Computed values

- HoBiI₆ in C2, no. 5: r²SCAN+rVV10 shifted to the HSE06 gap long-wavelength refractive index 2.32, high-frequency dielectric constant 5.39, n(589 nm) 2.49, birefringence in the long-wavelength limit 0.052, optical anisotropy Δn (589 nm) 0.071, reciprocal dispersive power 10
- Rb2UO2Se2 in C2/m: r²SCAN+rVV10 shifted to the HSE06 gap long-wavelength refractive index 2.15, high-frequency dielectric constant 4.62, n(589 nm) 2.44, birefringence in the long-wavelength limit 0.423, optical anisotropy Δn (589 nm) 0.839, direct-transition absorption onset at α = 1 × 10⁴ cm⁻¹ 2.38 eV
- Pb₃GeBr₆Cl₂ in C2/m, no. 12: r²SCAN shifted to the HSE06 gap with spin–orbit coupling long-wavelength refractive index 2.28, high-frequency dielectric constant 5.21, n(589 nm) 2.47, birefringence in the long-wavelength limit 0.097, optical anisotropy Δn (589 nm) 0.138, direct-transition absorption onset at α = 1 × 10⁴ cm⁻¹ 2.57 eV
- Rb₂Cu₂HgCl₆ in C2/m, no. 12: r²SCAN+rVV10 shifted to the HSE06 gap long-wavelength refractive index 2.01, high-frequency dielectric constant 4.05, n(589 nm) 2.31, birefringence in the long-wavelength limit 0.119, optical anisotropy Δn (589 nm) 0.163, direct-transition absorption onset at α = 1 × 10⁴ cm⁻¹ 1.79 eV